PBEsol run on Al2TiRu (Fm-3m) (remark: doubtful: the cell is unstable against strain in DFT) finished: C11 = 136.6 GPa, C12 = 180.6 GPa, C44 = 94.57 GPa
vdW-DF-cx run on Zn2NBr (P3m1) finished: C11 = 152.7 GPa, C12 = 72.85 GPa, C13 = 17.29 GPa, C33 = 75.95 GPa, C44 = -1.11 GPa
PBEsol run on BScN2 (P-4m2) (remark: doubtful: the cell is unstable against strain in DFT) finished: C11 = 341.1 GPa, C12 = 100.5 GPa, C13 = 148.3 GPa, C33 = 436.1 GPa, C44 = -183.8 GPa
LDA run on SnMoS4 (P-6m2) (remark: doubtful: the cell is unstable against strain in DFT) finished: C11 = 200.2 GPa, C12 = 61.46 GPa, C13 = 15.37 GPa, C33 = 60.99 GPa, C44 = -26.54 GPa
GFN1-xTB (tight binding) run on InB3N3As (P3m1) finished: C11 = 392.7 GPa, C12 = 152.8 GPa, C13 = 7.99 GPa, C33 = 10.98 GPa, C44 = -0.75 GPa
PET-OMAD-S (machine-learned potential) run on ZnAgCu2 (Fm-3m) finished: C11 = 126.7 GPa, C12 = 132.9 GPa, C44 = 66.01 GPa
PET-OMat-S (machine-learned potential) run on CuCoNiAl (F-43m) (remark: not the ground state) finished: C11 = 157.1 GPa, C12 = 164.6 GPa, C44 = 124.6 GPa
SevenNet-0 (machine-learned potential) run on TlNiTi (P-62m) (remark: doubtful: it relaxed to a cell whose proportions differ from the given one's by over 8%) finished: C11 = 88.18 GPa, C12 = 155.1 GPa, C13 = 109.7 GPa, C33 = 131.2 GPa, C44 = 49.88 GPa
PET-OMat-S (machine-learned potential) run on AgCdN (P63/mmc) finished: C11 = -271.5 GPa, C12 = 534.7 GPa, C13 = 54.25 GPa, C33 = 57.53 GPa, C44 = 5.15 GPa
GFN1-xTB (tight binding) run on SiC (P-6m2), started as WC type (remark: doubtful: the cell is unstable against strain in DFT) finished: C11 = 371.3 GPa, C12 = 104.1 GPa, C13 = 104.9 GPa, C33 = 575.8 GPa, C44 = -49.26 GPa
SevenNet-l3i5 (machine-learned potential) run on B2 PdZn finished: C11 = 124.5 GPa, C12 = 138.1 GPa, C44 = 39.35 GPa
PET-OMat-S (machine-learned potential) run on Sn2CuAuNi4 (R-3m) finished: C11 = 228.2 GPa, C12 = 119.8 GPa, C13 = 99.84 GPa, C33 = 228.3 GPa, C44 = 23.95 GPa
PBEsol run on AlPt2YP (P4/nmm) (remark: doubtful: the cell is unstable against strain in DFT) finished: C11 = 81.16 GPa, C12 = 205.5 GPa, C13 = 138.3 GPa, C33 = 196.7 GPa, C44 = 26.17 GPa
PET-MAD-S 1.6+D3(BJ) (machine-learned potential) run on AuScF4 (R-3m) finished: C11 = 128.7 GPa, C12 = 109.4 GPa, C13 = 83.06 GPa, C33 = 151.7 GPa, C44 = -88.15 GPa
PBE+D3(BJ) run on sodium indate (R-3m), using the AgInO2 cell parameters finished: C11 = 161.6 GPa, C12 = 60.89 GPa, C13 = 53.49 GPa, C33 = 272.2 GPa, C44 = -36.28 GPa
PET-OMAD-S (machine-learned potential) run on PbCs2BrI5 (I4mm) finished: C11 = 13.75 GPa, C12 = 14.41 GPa, C13 = 8.24 GPa, C33 = 13.80 GPa, C44 = 5.42 GPa
PET-MAD-S 1.6 (machine-learned potential) run on Si5C3Ge2 (P3m1) finished: C11 = 221.1 GPa, C12 = 69.17 GPa, C13 = 71.61 GPa, C33 = 230.6 GPa, C44 = -25.55 GPa
PET-OMat-S (machine-learned potential) run on NiGe (Pm-3m) finished: C11 = 140.6 GPa, C12 = 124.9 GPa, C44 = -3.42 GPa
MACE-MPA-0 (machine-learned potential) run on Cd2AsBr (R-3m) finished: C11 = 56.90 GPa, C12 = 36.62 GPa, C13 = 26.67 GPa, C33 = 63.62 GPa, C44 = 3.17 GPa
PET-OMAD-S (machine-learned potential) run on BiHgSr (P63/mmc) finished: C11 = 56.19 GPa, C12 = 57.34 GPa, C13 = 14.72 GPa, C33 = 33.20 GPa, C44 = 12.63 GPa
MACE-MPA-0 (machine-learned potential) run on KS3I (R3m) finished: C11 = 24.51 GPa, C12 = 10.17 GPa, C13 = 3.27 GPa, C33 = 13.38 GPa, C44 = 2.09 GPa
rev-vdW-DF2 run on tin(II) sulfide (P4/nmm) (remark: doubtful: the cell is unstable against strain in DFT) finished: C11 = 30.33 GPa, C12 = 65.32 GPa, C13 = 17.68 GPa, C33 = 26.15 GPa, C44 = 8.29 GPa
PBE run on fcc palladium (remark: doubtful) finished: C11 = 203.4 GPa, C12 = 154.0 GPa, Poisson's ratio (Hill) = 0.381, v_L (polycrystal) = 4.464 km/s; vs observed: C11 = 221 GPa (fcc, single crystal), C12 = 173 GPa (single crystal, 298 K), Poisson's ratio = 0.393 (polycrystal, 291 K, cast), longitudinal speed of sound = 4.64 km/s (cubic, 0 K)
PBE run on Li2O (Pn-3m) (remark: doubtful: the cell is unstable against strain in DFT) finished: C11 = 45.34 GPa, C12 = 51.50 GPa, C44 = 36.13 GPa
MACE-MPA-0 (machine-learned potential) run on AlIrBi2O6 (P4/mmm) (remark: doubtful: the cell is unstable against strain in DFT) finished: C11 = 277.0 GPa, C12 = 161.3 GPa, C13 = 122.0 GPa, C33 = 297.5 GPa, C44 = -245.3 GPa
PBE run on fcc nickel (remark: doubtful) finished: C11 = 281.8 GPa; vs observed: C11 = 247 GPa (fcc, 300 K)
PET-OMAD-S (machine-learned potential) run on BePbSSe (P3m1) finished: C11 = 73.41 GPa, C12 = 27.01 GPa, C13 = 20.37 GPa, C33 = 61.51 GPa, C44 = -17.29 GPa
PBE run on fcc niobium metal (remark: doubtful: the cell is unstable against strain in DFT) finished: C11 = -18.47 GPa, C12 = 255.4 GPa, C44 = -51.48 GPa
PET-OMAD-S (machine-learned potential) run on InBGaAl2N5 (R3m) finished: C11 = 181.2 GPa, C12 = 254.6 GPa, C13 = 92.99 GPa, C33 = 455.1 GPa, C44 = 65.25 GPa
revPBE run on beta-titanium (remark: doubtful: the cell is unstable against strain in DFT) finished: C11 = 94.19 GPa, C12 = 111.8 GPa, C44 = 41.92 GPa
rVV10 run on GeO (P4/nmm) (remark: doubtful: the cell is unstable against strain in DFT) finished: C11 = 97.88 GPa, C12 = 113.5 GPa, C13 = 12.99 GPa, C33 = 35.72 GPa, C44 = 21.54 GPa
SevenNet-0 (machine-learned potential) run on SnCoAg2 (Fm-3m) finished: C11 = 69.23 GPa, C12 = 108.3 GPa, C44 = 12.14 GPa